Simulation summary

crystal, symmetry, theory, result
trigonal sodium calcium cerium bromide NaCaCeBr6, P-31c, r²SCAN+U, mean Bader basin volume (Na) 10.6 Å³; mean Bader basin volume (Ca) 13.8 Å³; mean Bader basin volume (Ce) 21.0 Å³; mean Bader basin volume (Br) 43.3 Å³
monoclinic C5H4CuNS, C2/c, r²SCAN+rVV10, mean Bader basin volume (N) 13.6 Å³; mean Bader basin volume (H) 6.0 Å³; mean Bader basin volume (Cu) 14.2 Å³; mean Bader basin volume (C) 10.8 Å³; mean Bader basin volume (S) 22.4 Å³
orthorhombic AlSeI, Pca2_1, r²SCAN+rVV10, mean Bader basin volume (Al) 6.4 Å³; mean Bader basin volume (Se) 38.2 Å³; mean Bader basin volume (I) 52.6 Å³
orthorhombic Cr5Al intermetallic, Cmmm, r²SCAN, mean Bader basin volume (Cr) 13.6 Å³; mean Bader basin volume (Al) 11.6 Å³
monoclinic strontium vanadium chloride Sr2VCl6, P2_1/c, r²SCAN+U+rVV10, mean Bader basin volume (Sr) 18.2 Å³; mean Bader basin volume (V) 11.1 Å³; mean Bader basin volume (Cl) 29.1 Å³
tetragonal TiNbMoPd intermetallic, P4mm, r²SCAN, mean Bader basin volume (Ti) 10.4 Å³; mean Bader basin volume (Nb) 14.9 Å³; mean Bader basin volume (Mo) 18.9 Å³; mean Bader basin volume (Pd) 20.4 Å³
tetragonal NbVRh2 intermetallic, P4/mmm, r²SCAN, mean Bader basin volume (Nb) 13.2 Å³; mean Bader basin volume (V) 10.4 Å³; mean Bader basin volume (Rh) 17.7 Å³
monoclinic nickelic sulfate, C2/c, r²SCAN+U, mean Bader basin volume (Ni) 8.7 Å³; mean Bader basin volume (S) 3.4 Å³; mean Bader basin volume (O) 14.3 Å³
C10H10Cl6OZr, P-1, r²SCAN+rVV10, mean Bader basin volume (Zr) 11.6 Å³; mean Bader basin volume (H) 6.3 Å³; mean Bader basin volume (C) 10.0 Å³; mean Bader basin volume (O) 15.4 Å³; mean Bader basin volume (Cl) 31.8 Å³
cubic CsSn intermetallic, P-43n, r²SCAN, mean Bader basin volume (Cs) 45.9 Å³; mean Bader basin volume (Sn) 52.0 Å³
Y2SiTe, R-3m, r²SCAN+rVV10, mean Bader basin volume (Y) 16.5 Å³; mean Bader basin volume (Si) 35.5 Å³; mean Bader basin volume (Te) 40.5 Å³
monoclinic Cs2Fe(SO4)2·6H2O, P2_1/c, r²SCAN+U, mean Bader basin volume (Cs) 36.6 Å³; mean Bader basin volume (Fe) 9.9 Å³; mean Bader basin volume (H) 1.7 Å³; mean Bader basin volume (S) 3.6 Å³; mean Bader basin volume (O) 17.9 Å³
orthorhombic LaCoGa4 intermetallic, Cmcm, r²SCAN, mean Bader basin volume (La) 21.4 Å³; mean Bader basin volume (Co) 14.6 Å³; mean Bader basin volume (Ga) 18.2 Å³
CoRh2Te6, C2/m, r²SCAN+rVV10, mean Bader basin volume (Co) 12.2 Å³; mean Bader basin volume (Rh) 17.7 Å³; mean Bader basin volume (Te) 27.4 Å³
trigonal strontium aluminum zirconium oxide Sr3Al2ZrO8, P-3m1, r²SCAN, mean Bader basin volume (Sr) 17.0 Å³; mean Bader basin volume (Al) 3.5 Å³; mean Bader basin volume (Zr) 9.6 Å³; mean Bader basin volume (O) 15.9 Å³
tetragonal calcium actinium tin nitride Ca2AcSnN, P4/mmm, r²SCAN+rVV10, mean Bader basin volume (Ca) 15.0 Å³; mean Bader basin volume (Ac) 26.8 Å³; mean Bader basin volume (Sn) 52.4 Å³; mean Bader basin volume (N) 19.1 Å³
tetragonal CaAu2GaSn intermetallic, P4/nmm, r²SCAN, mean Bader basin volume (Ca) 15.1 Å³; mean Bader basin volume (Au) 27.8 Å³; mean Bader basin volume (Ga) 16.0 Å³; mean Bader basin volume (Sn) 24.3 Å³
monoclinic CrAu8Al2 intermetallic, C2/m, r²SCAN, mean Bader basin volume (Cr) 11.6 Å³; mean Bader basin volume (Au) 20.0 Å³; mean Bader basin volume (Al) 6.6 Å³
monoclinic iron(III) oxyfluoride, P2_1/c, r²SCAN+U, mean Bader basin volume (Fe) 7.8 Å³; mean Bader basin volume (O) 13.1 Å³; mean Bader basin volume (F) 12.6 Å³
trigonal radium magnesium tantalum oxide Ra3MgTa2O9, P-3m1, r²SCAN, mean Bader basin volume (Ra) 23.7 Å³; mean Bader basin volume (Mg) 5.0 Å³; mean Bader basin volume (Ta) 9.1 Å³; mean Bader basin volume (O) 13.3 Å³
orthorhombic CrFeRh2 intermetallic, Pmmm, r²SCAN, mean Bader basin volume (Cr) 10.1 Å³; mean Bader basin volume (Fe) 10.5 Å³; mean Bader basin volume (Rh) 16.2 Å³
triclinic C15H11ClN2O3, P-1, r²SCAN+rVV10, mean Bader basin volume (C) 9.3 Å³; mean Bader basin volume (H) 6.5 Å³; mean Bader basin volume (O) 15.4 Å³; mean Bader basin volume (N) 22.3 Å³; mean Bader basin volume (Cl) 30.0 Å³
monoclinic C17H15CdNO6, C2/c, r²SCAN+rVV10, mean Bader basin volume (N) 12.7 Å³; mean Bader basin volume (H) 6.3 Å³; mean Bader basin volume (Cd) 14.8 Å³; mean Bader basin volume (C) 9.3 Å³; mean Bader basin volume (O) 15.4 Å³
rhombohedral strontium magnesium iodide SrMg3I8, R-3m, r²SCAN+rVV10, mean Bader basin volume (Sr) 19.1 Å³; mean Bader basin volume (Mg) 6.8 Å³; mean Bader basin volume (I) 50.5 Å³
orthorhombic La5Sc3 intermetallic, Cmmm, r²SCAN, mean Bader basin volume (La) 34.8 Å³; mean Bader basin volume (Sc) 27.7 Å³
monoclinic C11H11BrN2O2, P2_1, r²SCAN+rVV10, mean Bader basin volume (C) 9.3 Å³; mean Bader basin volume (H) 6.0 Å³; mean Bader basin volume (O) 18.5 Å³; mean Bader basin volume (N) 13.9 Å³; mean Bader basin volume (Br) 37.9 Å³
trigonal bismuth gallium vanadium oxide BiGaV2O8, P-3m1, r²SCAN, mean Bader basin volume (Bi) 17.5 Å³; mean Bader basin volume (Ga) 6.9 Å³; mean Bader basin volume (V) 7.6 Å³; mean Bader basin volume (O) 15.5 Å³
tetragonal ordered Sr0.5Ca0.5O, I4_1/amd, r²SCAN, mean Bader basin volume (Sr) 16.3 Å³; mean Bader basin volume (Ca) 12.3 Å³; mean Bader basin volume (O) 16.7 Å³
monoclinic potassium barium neptunium selenide K3Ba2NpSe6, C2/m, r²SCAN+rVV10, mean Bader basin volume (K) 22.7 Å³; mean Bader basin volume (Ba) 28.2 Å³; mean Bader basin volume (Np) 19.9 Å³; mean Bader basin volume (Se) 42.4 Å³
rhombohedral trithorium tetranitride, R-3m, r²SCAN, mean Bader basin volume (Th) 19.2 Å³; mean Bader basin volume (N) 15.3 Å³
Ca3Se2S, Immm, r²SCAN+rVV10, mean Bader basin volume (Ca) 13.6 Å³; mean Bader basin volume (Se) 37.0 Å³; mean Bader basin volume (S) 34.0 Å³
rhombohedral BiSb3Te6, R3m, r²SCAN+rVV10, mean Bader basin volume (Bi) 26.9 Å³; mean Bader basin volume (Sb) 25.8 Å³; mean Bader basin volume (Te) 38.3 Å³